Calculated properties

1. a-Si3N4 slab terminated by NH2 (4.3 nm⁻²) and NH (4.3 nm⁻²), reaction N-H* + Ru(tmm)(CO)3 → N-Ru(CO)3(tmm·H)* (Ru(tmm)(CO)3 = tricarbonyl(trimethylenemethane)ruthenium) at a full inhibitor layer of benzoic acid (bound by PhCOOH + NH2* → C7H5O2* + NH3; 4.3 per nm²), less one molecule per cell,, supercell area of 1.16 nm²: HSE06-D3(BJ)//r²SCAN+rVV10 (remark: not checked against measurements; from a constrained structure, not a true saddle; its edge-sharing tetrahedra may be unusually reactive; one patch of a glass that a learned potential made; the slab has a lower form; the true top may be higher) TS energy relative to separated reactants 2.43 eV, activation barrier from the adsorbed state 3.04 eV, shift of the transition-state energy by the inhibitor, inhibited less uninhibited surface, each at its best site 2.08 eV
2. gas-phase dissociative ionization e⁻ + Ru(CO)4(SMe2) → Ru(CO)4 + Me2S⁺ + 2 e⁻: PBE0-D3(BJ)//ωB97X-D3(BJ) (remark: not checked against measurements) thermochemical reaction threshold ΔE(0 K) 9.58 eV